First-principles data

Formula, System, Theory, Remark, Quadrupole coupling C_Q of ⁷¹Ga [MHz]
amorphous indium gallium oxide with an atomic In:Ga ratio of 1:5, "Ga atom (bonded to 4 O at 1.80 to 1.86 Å), defect-free, quenched sample 8", r²SCAN with semicore states, such values missed their lab check; a learned potential made the glass, 21.1